Computed values

r²SCAN run on Ca4N8TaZr3 (R-3m, rhombohedral) finished: shear elastic modulus = 141 GPa, E-modulus = 337 GPa, Poisson's coefficient ν = 0.20, density = 5.85 g cm⁻³, incompressibility K = 185 GPa, elastic anisotropy (universal index) = 0.05
r²SCAN run on Ga2SiY2 (C2/m, monoclinic) finished: stiffness matrix element C46 = 0.8 GPa
r²SCAN+rVV10 run on YSnTe3 (C2/m) finished: Fermi-level density of states = 0.060 per eV per atom
r²SCAN+rVV10 run on C9H13NO4 (P2_1, monoclinic) finished: N 2p electron count per atom (filled states) = 3.3, DOS-weighted average of E − E_VBM over occupied N 2p states = -3.51 eV
r²SCAN run on Ba3Ir2O9Sr (P-3m1, trigonal) finished: formation energy = -2.14 eV per atom
r²SCAN run on NiSi2Sr (R-3m, rhombohedral) finished: Drude plasma energy ħΩ_p = 4.48 eV, vF,rms = 7.09 ×10⁵ m/s, bulk resistivity × electron mean free path = 17.9 ×10⁻¹⁶ Ω m², ħω_p,min = 3.32 eV, highest plasma frequency ωp in any direction = 4.96 eV, product of bulk resistivity and mean free path (ρ0λ) along the optimal axis = 15.0 ×10⁻¹⁶ Ω m²
r²SCAN run on HfMn4Mo (F-43m, cubic) finished: max. atomic-sphere spin moment ms = 3.11 Bohr magnetons, ΔE (lowest non-altermagnetic order minus lowest altermagnetic order) = -53 meV per magnetic atom
r²SCAN run on Cu2F8Pd (P2_1/c, monoclinic) finished: electron effective mass for density of states calculations = 15 m_0, Nc at 300 K = 1.5e+21 per cm³, energy separation to the next conduction band of the same spin = 0.00 eV, effective mass (holes) = 49 m_0, hole density-of-states effective mass = 27 m_0, effective valence band density of states (300 K) = 3.5e+21 per cm³